Simulation summary

1. MFM capacitor at V = 0 (film: Pca21 Hf$_{0.5}$Zr$_{0.5}$O$_2$ (001), both electrodes: Mo (110)), 8 cation planes thick, ordered alloy, bcc Mo strained to fit the film, single domain, polarization counted from cubic fluorite, with Si in place of all the outermost cations at its top interface, polarized toward the top interface: RPBE on r²SCAN+rVV10 geometries (remark: not checked against measurements; an interface reacted) top-contact Schottky barrier for electrons minus that of the stoichiometric contact -0.50 eV
2. MFM capacitor at V = 0 (film: Pca21 Hf$_{0.5}$Zr$_{0.5}$O$_2$ (111), both electrodes: Ru (0001)), 6 cation planes thick, ordered alloy, hcp Ru strained to fit the film, abrupt single-domain model, polarization counted from cubic fluorite, with La in place of all the outermost cations and 1/2 O removed for each outermost cation at its top interface, polarized toward the top interface: RPBE on r²SCAN+rVV10 geometries (remark: not checked against measurements) top-contact Schottky barrier for electrons minus that of the stoichiometric contact 0.20 eV
3. MFM capacitor at V = 0 (film: Pca21 Hf$_{0.5}$Zr$_{0.5}$O$_2$ (001), both electrodes: W (110)), 8 cation planes thick, ordered alloy, bcc W strained to fit the film, abrupt single-domain model, polarization counted from cubic fluorite, with 1/2 O removed and 1/2 F added for each outermost cation at its top interface, polarized away from the top interface: TASK on r²SCAN+rVV10 geometries (remark: not checked against measurements) top-contact Schottky barrier for electrons minus that of the stoichiometric contact -0.26 eV
4. wurtzite-phase Al$_{0.67}$Sc$_{0.33}$N(0001) layer between two aluminum (111) contacts held at the same potential, 8 cation planes thick, ordered alloy with zigzag chains of the rarer cation, fcc Al strained to fit the film, abrupt single-domain model, with 1/3 N removed for each outermost cation at its top interface, polarized away from the top interface: RPBE on r²SCAN+rVV10 geometries (remark: not checked against measurements; an electrode reconstructed in the reference capacitor) top-contact Schottky barrier for electrons minus that of the stoichiometric contact -0.19 eV